Calculated properties

Task: estimate the r2SCAN+rVV10 with HSE06 band edges result for Al2O3(0001) [R-3c]/RuTe2(111) [Pa-3].
Answer: valence offset (film less substrate) -0.149 eV and conduction offset (film less substrate) 7.35 eV